DFT results

r²SCAN+rVV10 predicts that Cr(110) on CaCO3(10−14) (calcite structure) (remark: this method failed its lab check) has a work of separation of 0.89 J m-2, a work of adhesion (capped at twice the metal surface energy) of 0.89 J m-2 and a wetting angle θ of 136 °.